DFT results

## Al2RhIr (P4/mmm, No. 123), +2% biaxial strain in the (001) plane, other dimensions held
DFT (r2SCAN) results
lowest zone-center optical phonon frequency (negative if imaginary): 117.0 1/cm

## MgCd2S3 (I-4m2, No. 119)
DFT-PBEsol results
lowest zone-center optical phonon frequency (negative if imaginary): 50.95 1/cm
relative permittivity εr (electronic contribution, averaged over directions): 5.435

## In3Pb2Se2 (R-3m)
MACE-MPA-0 (machine-learned potential) results
remark: doubtful: it relaxed to a cell whose proportions differ from the given one's by over 8%
lowest zone-center optical phonon frequency (negative if imaginary): -57.90 1/cm

## InPS4 (I-4, No. 82)
DFT (r2SCAN) results
lowest zone-center optical phonon frequency (negative if imaginary): 84.02 1/cm
relative permittivity εr (electronic contribution, averaged over directions): 5.118
orientationally averaged refractive index in the long-wavelength limit: 2.262
ne − no: 0.058
measured: refractive index 2.3963 (at 546 nm, in the basal plane)

## Al2PAs (R3m)
DFT-PBEsol results
lowest zone-center optical phonon frequency (negative if imaginary): 85.14 1/cm
relative permittivity εr (electronic contribution, averaged over directions): 8.903

## Rb2AuCuO2 (C2/m)
DFT (r2SCAN) results
lowest zone-center optical phonon frequency (negative if imaginary): 36.40 1/cm

## VN (vanadium mononitride) (P63/mmc, No. 194), -3% biaxial strain in the (0001) plane, other dimensions held
DFT (r2SCAN) results
lowest zone-center optical phonon frequency (negative if imaginary): 311.2 1/cm

## InGaAl2Sb4 (Pmm2), at 3 GPa
PET-OMAD-S (machine-learned potential) results
lowest zone-center optical phonon frequency (negative if imaginary): 35.75 1/cm